Q: What does LDA give for ZrCaN$_2$ (space group No. 129)?
A: The cell volume per atom is 15.3 Å3/atom.

Task: estimate the MACE-MPA-0 (machine-learned potential) result for BiIn$_2$Sb (space group No. 11).
Answer: cell volume per atom 31.5 Å3/atom